First-principles data

Compound & Symmetry & Theory & Remark & Result \\
\hline
SrInBF6 & P1 & r2SCAN and r2SCAN+rVV10 & signs depend on the cell's orientation & r11^ion -2.74 pm/V; r12^ion -2.97 pm/V; r61^ion 0.58 pm/V; r23^ion -1.10 pm/V; r31^ion -0.62 pm/V; r13^ion -1.21 pm/V \\
CdBeSi2As4 & I-4 & r2SCAN & signs depend on the cell's orientation & r63^ion -0.41 pm/V; r41^ion -0.42 pm/V; r51^ion -0.04 pm/V; r13^ion -0.06 pm/V \\
Ag2BaSiSe4 & I-42m & r2SCAN and r2SCAN+rVV10 & signs depend on the cell's orientation & r41^ion 1.13 pm/V; r63^ion 0.94 pm/V \\
Ga2MgO4 & R3m & r2SCAN & signs depend on the cell's orientation & r33^ion -0.27 pm/V; r22^ion -0.32 pm/V; r51^ion 0.27 pm/V; r13^ion 0.04 pm/V \\
SnHfSi2O7 & C2 & r2SCAN & signs depend on the cell's orientation & r41^ion 11.4 pm/V; r61^ion -9.90 pm/V; r22^ion -4.86 pm/V; r43^ion -2.14 pm/V; r32^ion -1.99 pm/V; r12^ion -2.39 pm/V \\
Ba5B3O9CN & C2221 & r2SCAN & signs depend on the cell's orientation & r63^ion 0.71 pm/V; r52^ion 0.40 pm/V; r41^ion 0.23 pm/V \\
BiAuSrBa & F-43m & r2SCAN and r2SCAN+rVV10 & signs depend on the cell's orientation & r41^ion 0.58 pm/V \\
BeSiAsP & Cc & r2SCAN & signs depend on the cell's orientation & r23^ion 0.27 pm/V; r13^ion -0.27 pm/V; r42^ion 0.30 pm/V; r51^ion -0.31 pm/V; r11^ion 0.09 pm/V; r53^ion 0.09 pm/V \\
w-BN & P63mc & r2SCAN & signs depend on the cell's orientation & r33^ion 0.89 pm/V; r13^ion -0.36 pm/V; r51^ion -0.28 pm/V \\
WMo3Se2S6 & P-6m2 & r2SCAN and r2SCAN+rVV10 & signs depend on the cell's orientation & r22^ion -0.02 pm/V \\
V3LaO9 & C2221 & r2SCAN & signs depend on the cell's orientation & r41^ion 1.75 pm/V; r52^ion 1.51 pm/V; r63^ion 1.26 pm/V \\
BeZnO2 & I-42d & r2SCAN & signs depend on the cell's orientation & r63^ion 0.88 pm/V; r41^ion 0.79 pm/V \\
C8H4O4Sn & C2 & r2SCAN and r2SCAN+rVV10 & signs depend on the cell's orientation & r61^ion 2.61 pm/V; r41^ion -1.42 pm/V; r12^ion 0.70 pm/V; r52^ion -0.76 pm/V; r32^ion 0.30 pm/V; r43^ion 0.45 pm/V \\
layered perovskite Nb2Sr2O7 & Cmc21 & r2SCAN & signs depend on the cell's orientation & r33^ion -20.4 pm/V; r51^ion -15.3 pm/V; r13^ion -8.22 pm/V; r23^ion -7.25 pm/V; r42^ion -2.53 pm/V \\
Sn2Mg2AsP3 & C2 & r2SCAN and r2SCAN+rVV10 & signs depend on the cell's orientation & r32^ion 0.32 pm/V; r43^ion 0.44 pm/V; r12^ion -0.53 pm/V; r61^ion -0.62 pm/V; r41^ion 0.33 pm/V; r52^ion 0.28 pm/V \\
Hf3GeO8 & P-43m & r2SCAN & signs depend on the cell's orientation & r41^ion 0.98 pm/V \\
RhSbTe & P213 & r2SCAN & signs depend on the cell's orientation & r41^ion -0.18 pm/V \\
Be2Y2SiO7 & P-421m & r2SCAN & signs depend on the cell's orientation & r41^ion -0.26 pm/V; r63^ion -0.07 pm/V \\
CuAsO2 & C2 & r2SCAN & signs depend on the cell's orientation & r32^ion -1.69 pm/V; r12^ion -2.16 pm/V; r63^ion -0.63 pm/V; r61^ion -0.01 pm/V; r43^ion 0.54 pm/V; r41^ion -0.18 pm/V \\
ScAgCaF6 & P42nm & r2SCAN & signs depend on the cell's orientation & r33^ion 0.30 pm/V; r51^ion -0.45 pm/V; r13^ion -0.35 pm/V \\
AlGaMgTe2Se2 & C2 & r2SCAN and r2SCAN+rVV10 & signs depend on the cell's orientation & r43^ion 0.83 pm/V; r61^ion -0.11 pm/V; r12^ion 0.09 pm/V; r32^ion 0.04 pm/V; r22^ion -0.03 pm/V; r52^ion -0.15 pm/V \\
V4Bi3YO16 & C222 & r2SCAN & signs depend on the cell's orientation & r41^ion -2.35 pm/V; r63^ion -0.61 pm/V; r52^ion -0.39 pm/V \\
NaBO4H4 & P212121 & r2SCAN & signs depend on the cell's orientation & r52^ion 0.58 pm/V; r41^ion 0.37 pm/V; r63^ion 0.29 pm/V \\
TiHf3Ba4O12 & Amm2 & r2SCAN & signs depend on the cell's orientation & r51^ion 4.37 pm/V; r33^ion 2.96 pm/V; r13^ion 1.77 pm/V; r42^ion 1.69 pm/V; r23^ion 1.32 pm/V \\
Ag3NSeO3 & R3c & r2SCAN & signs depend on the cell's orientation & r33^ion 3.91 pm/V; r13^ion -2.42 pm/V; r22^ion 0.95 pm/V; r51^ion -0.36 pm/V \\
SnIn2MgO6 & R3 & r2SCAN & signs depend on the cell's orientation & r13^ion -1.35 pm/V; r33^ion -1.14 pm/V; r11^ion -0.26 pm/V; r22^ion -0.17 pm/V; r51^ion -0.08 pm/V; r41^ion -0.01 pm/V \\
Mg3HgS4 & Pmn21 & r2SCAN & signs depend on the cell's orientation & r33^ion 0.66 pm/V; r13^ion -0.71 pm/V; r51^ion -0.55 pm/V; r23^ion -0.42 pm/V; r42^ion -0.35 pm/V \\
Ca4LaO(BO3)3 & Cm & r2SCAN & signs depend on the cell's orientation & r42^ion -1.65 pm/V; r33^ion 0.98 pm/V; r21^ion -0.49 pm/V; r31^ion 0.72 pm/V; r53^ion 0.68 pm/V; r11^ion 0.73 pm/V \\
SrBPO5 & P3121 & r2SCAN & signs depend on the cell's orientation & r41^ion -0.28 pm/V; r11^ion 0.19 pm/V \\
TaAg3Te2Se2 & Cmm2 & r2SCAN and r2SCAN+rVV10 & signs depend on the cell's orientation & r51^ion -0.18 pm/V; r33^ion 0.49 pm/V; r13^ion -0.88 pm/V; r42^ion 0.29 pm/V; r23^ion 0.07 pm/V \\
SnAg2SrS4 & I222 & r2SCAN & signs depend on the cell's orientation & r52^ion -2.72 pm/V; r41^ion -2.58 pm/V; r63^ion -1.78 pm/V \\
ZrHfBa2N4 & P4mm & r2SCAN & signs depend on the cell's orientation & r51^ion 1.27 pm/V; r33^ion -0.20 pm/V; r13^ion 0.24 pm/V \\